When AgAlLa$_4$ (No. 123) is calculated with DFT-PBEsol (remark: without LO-TO splitting), the highest optical phonon frequency at Γ is 213 cm^-1.
When AgCu$_6$ (No. 148) is calculated with DFT-PBEsol (remark: without LO-TO splitting), the highest optical phonon frequency at Γ is 232 cm^-1.
When MgLaPt4Al2 (R-3m) is calculated with PET-OMAD-S (machine-learned potential) (remark: without LO-TO splitting), the highest optical phonon frequency at Γ is 376 cm^-1.
When BaP$_2$Pd$_2$Sr (No. 164) is calculated with DFT-PBEsol (remark: without LO-TO splitting), the highest optical phonon frequency at Γ is 298 cm^-1.
When Al$_3$CoCu$_2$ (No. 156) is calculated with PET-OMat-S (machine-learned potential) (remark: without LO-TO splitting), the highest optical phonon frequency at Γ is 364 cm^-1.
When CuNiZr$_4$ (No. 124) is calculated with PET-OMat-S (machine-learned potential) (remark: without LO-TO splitting), the highest optical phonon frequency at Γ is 222 cm^-1.
When In3P2As (P63mc) is calculated with DFT-PBEsol (remark: without LO-TO splitting), the highest optical phonon frequency at Γ is 326 cm^-1.
We ran DFT-PBEsol on Al$_2$FeRh$_3$ (No. 123) (remark: without LO-TO splitting) and found that its highest optical phonon frequency at Γ is 385 cm^-1.